{"formula": "YRhF6", "sg": "R-3, no. 148", "case": "at 600 K", "xc": "r²SCAN", "κ_lat [W/(m K)]": 1.5, "isotopically pure lattice thermal conductivity [W/(m K)]": 1.5, "polycrystalline lattice thermal conductivity (100 nm grain size) [W/(m K)]": 1.4, "lattice thermal diffusivity (D_lat) [mm²/s]": 0.57, "constant-volume volumetric heat capacity ρc_v [MJ/(m³ K)]": 2.69, "heat-capacity-weighted mean anharmonic linewidth relative to frequency (%)": 8.0}
{"formula": "SrGe2P2", "sg": "R-3m, no. 166", "case": "at 300 K", "xc": "r²SCAN+rVV10", "κ_lat [W/(m K)]": 6.0, "isotopically pure lattice thermal conductivity [W/(m K)]": 6.3, "polycrystalline lattice thermal conductivity (100 nm grain size) [W/(m K)]": 4.5, "lattice thermal diffusivity (D_lat) [mm²/s]": 3.4, "constant-volume volumetric heat capacity ρc_v [MJ/(m³ K)]": 1.77, "heat-capacity-weighted mean anharmonic linewidth relative to frequency (%)": 1.4}
{"formula": "SrIn2Se4", "sg": "Cccm, no. 66", "case": "at 300 K", "xc": "r²SCAN+rVV10", "κ_lat [W/(m K)]": 1.8, "isotopically pure lattice thermal conductivity [W/(m K)]": 1.8, "polycrystalline lattice thermal conductivity (100 nm grain size) [W/(m K)]": 1.3, "lattice thermal diffusivity (D_lat) [mm²/s]": 1.3, "constant-volume volumetric heat capacity ρc_v [MJ/(m³ K)]": 1.37, "heat-capacity-weighted mean anharmonic linewidth relative to frequency (%)": 1.9}
{"formula": "ordered ZnTe0.2Se0.8", "sg": "I-4m2, no. 119", "case": "at 600 K", "xc": "r²SCAN", "κ_lat [W/(m K)]": 5.0, "isotopically pure lattice thermal conductivity [W/(m K)]": 5.1, "polycrystalline lattice thermal conductivity (100 nm grain size) [W/(m K)]": 3.1, "lattice thermal diffusivity (D_lat) [mm²/s]": 2.9, "constant-volume volumetric heat capacity ρc_v [MJ/(m³ K)]": 1.72, "heat-capacity-weighted mean anharmonic linewidth relative to frequency (%)": 2.7}
{"formula": "Y3CrS6", "sg": "Pnnm, no. 58", "case": "at 300 K", "xc": "r²SCAN", "lattice thermal conductivity κL in the a direction [W/(m K)]": 1.6, "lattice thermal conductivity κl in the b direction [W/(m K)]": 2.1, "lattice thermal conductivity along [001] [W/(m K)]": 5.4}
{"formula": "Mg2MnAl3S8", "sg": "R-3m, no. 166", "case": "at 300 K", "xc": "r²SCAN", "remark": "metallic, and in good metals electrons carry most of the heat; the lattice part leaves out scattering by electrons, so may be too high", "κ_lat [W/(m K)]": 6.1, "isotopically pure lattice thermal conductivity [W/(m K)]": 6.1, "polycrystalline lattice thermal conductivity (100 nm grain size) [W/(m K)]": 4.0, "lattice thermal diffusivity (D_lat) [mm²/s]": 3.2, "constant-volume volumetric heat capacity ρc_v [MJ/(m³ K)]": 1.91, "heat-capacity-weighted mean anharmonic linewidth relative to frequency (%)": 2.0}
{"formula": "langasite-type Sr3Fe3TaSi2O14", "case": "at 300 K", "xc": "r²SCAN+U", "κ_lat [W/(m K)]": 1.3, "isotopically pure lattice thermal conductivity [W/(m K)]": 1.3, "polycrystalline lattice thermal conductivity (100 nm grain size) [W/(m K)]": 1.2, "lattice thermal diffusivity (D_lat) [mm²/s]": 0.56, "constant-volume volumetric heat capacity ρc_v [MJ/(m³ K)]": 2.28, "heat-capacity-weighted mean anharmonic linewidth relative to frequency (%)": 4.2}
{"formula": "ZrTeO5", "sg": "C2/c, no. 15", "case": "at 300 K", "xc": "r²SCAN", "lattice thermal conductivity κL in the a direction [W/(m K)]": 20, "lattice thermal conductivity κl in the b direction [W/(m K)]": 11, "lattice thermal conductivity along [001] [W/(m K)]": 10}
{"formula": "AgAlCr4Se8", "sg": "F-43m", "case": "at 300 K", "xc": "r²SCAN", "κ_lat [W/(m K)]": 5.5, "isotopically pure lattice thermal conductivity [W/(m K)]": 5.6, "polycrystalline lattice thermal conductivity (100 nm grain size) [W/(m K)]": 2.4, "lattice thermal diffusivity (D_lat) [mm²/s]": 3.1, "constant-volume volumetric heat capacity ρc_v [MJ/(m³ K)]": 1.79, "heat-capacity-weighted mean anharmonic linewidth relative to frequency (%)": 1.0}
{"formula": "La3MnAlS7", "sg": "P6_3, no. 173", "case": "at 300 K", "xc": "r²SCAN", "lattice thermal conductivity κL in the a direction [W/(m K)]": 1.6, "lattice thermal conductivity κl in the b direction [W/(m K)]": 1.6, "lattice thermal conductivity along [001] [W/(m K)]": 2.2}
{"formula": "La2Ni2O5", "sg": "C2/c, no. 15", "case": "at 300 K", "xc": "r²SCAN+U", "lattice thermal conductivity κL in the a direction [W/(m K)]": 3.4, "lattice thermal conductivity κl in the b direction [W/(m K)]": 2.4, "lattice thermal conductivity along [001] [W/(m K)]": 3.0}
{"formula": "Al3CrS6", "sg": "R3, no. 146", "case": "at 300 K", "xc": "r²SCAN", "lattice thermal conductivity κL in the a direction [W/(m K)]": 7.8, "lattice thermal conductivity κl in the b direction [W/(m K)]": 7.8, "lattice thermal conductivity along [001] [W/(m K)]": 5.3}